DFT results

Sc₂ZrZn [P4mm]
functional: MACE-MPA-0 (machine-learned potential)
energy of formation: -0.14 eV per atom

SrGa₂O₄ [Fd3̄m]
functional: DFT-LDA
remark: doubtful: it includes the strain energy of another functional's geometry
energy of formation: -2.36 eV per atom